DFT results

## Sr₃PBr₃ (space group Pm-3m)
PET-OMAD-S+D3(BJ) (machine-learned potential) results
remark: without LO-TO splitting
highest phonon wavenumber at q = 0 (without LO–TO splitting): 203 cm^-1

## AlB₄N₅ (space group R3m), at 15 GPa
GFN1-xTB (tight binding) results
calculated E_gap: 1.16 eV